When the (1 0 0) MgPb4Se5 surface [C2/m] (d_slab = 12.2 Å) is calculated with HSE, the surface formation energy is 0.32 J/m2.

We ran GGA-PBEsol on LaRuIrAs2 [I-4m2] and found that its volume per atom is 18.9 Å³ per atom.

When the (110) surface of CaYPt2 [Amm2] (10.0 Å film) is calculated with optB88-vdW (remark: doubtful: it includes the strain energy of another functional's geometry), the surface formation energy is 1.15 J/m2.

We ran GGA-PBEsol on Lu substituting for Pd in TaPd [P4/nmm] (substitution level 1/16) and found that its DOS near EF (about ±0.4 eV) is 0.712 states/eV per atom.

When the (0 1 0) Zr3TiVN5 surface [Imm2] (d_slab = 4.4 Å) is calculated with GGA-PBEsol (remark: not the ground state), the work function is 2.68 eV.

We ran optB88-vdW on Zn substituting for Al (next to 3 Cu and 3 Pt) in Pt2NiCuAl6 [P3m1] (substitution level 1/24) (remark: doubtful: it includes the strain energy of another functional's geometry) and found that its substitution energy is 0.47 eV.

When HfTaSb2 [P2_1] is calculated with GGA-PBEsol, the polycrystalline P-wave velocity is 4.362 km/s, the vt (polycrystal) is 2.389 km/s and the Debye characteristic temperature from elastic data is 290.3 K.

We ran LDA on In15Ga9Te12AsSe11 [P31m] (remark: doubtful) and found that its maximum local spin moment is 0.070 Bohr magnetons.

We ran GGA-PBEsol on Ti3Mo2Al [P4/mmm] and found that its DOS near EF (about ±0.2 eV) is 0.989 states/eV per atom, its modulus of rigidity (Hill average) is 40.62 GPa, its modulus of elasticity (Hill average) is 112.0 GPa, its elastic stiffness coefficient c11 is 239.4 GPa, its elastic stiffness coefficient c12 is 123.0 GPa and its elastic stiffness coefficient c13 is 110.4 GPa.

When Nb2Ru [P-3m1] is calculated with PET-OMat-S (machine-learned potential), the formation energy from the elements is -0.21 eV per atom.

When Hf substituting for Ta in Ta2Co [I4/mcm] (substitution level 1/16) is calculated with rev-vdW-DF2, the DOS near EF (about ±0.4 eV) is 0.932 states/eV per atom.

We ran HSE on a (110) slab of ScPtAgIn (~12 Å thick, outermost Ag replaced by Hg) (remark: doubtful) and found that its DOS near EF (about ±0.2 eV) is 0.379 states/eV per atom.

We ran r²SCAN on In3AlP3Sb [Cm] and found that its cell length a is 15.54 Å, its lattice constant b is 4.225 Å and its cell parameter along the c axis is 7.282 Å.

We ran PET-OMat-S+D3(BJ) (machine-learned potential) on Ag2TeI6 [R-3] and found that its elastic stiffness coefficient c44 is 7.06 GPa and its Poisson's ratio νH in the Hill approximation is 0.306.

We ran LDA+U on Zn substituting for Ag in BaAg2F8 [I422] (1 in 6) and found that its total magnetization of the cell is 1 Bohr magnetons and its maximum local spin moment is 0.234 Bohr magnetons.

We ran HSE on the (100) surface of SrRuFeGe2 [I-4m2] (4.1 Å film) and found that its calculated band gap Eg is 0.00 eV.